Computed values

ordered Cd0.5Hg0.5S (space group #65)
functional: Stillinger-Weber (force field)
E_mix (ref. HgS and CdS, both P42/mnm): -0.240 meV/atom